Computed values

Fe impurity at the Sigma 11 (113) symmetric tilt boundary about [1-10] in fcc Cu, solute on the Cu site 1.2 Å away from the interface plane, boundary area of 0.85 nm² per solute atom; r²SCAN (remark: this method missed its lab check); segregation energy relative to a substitutional site in bulk Cu (negative = favorable segregation) -0.03 eV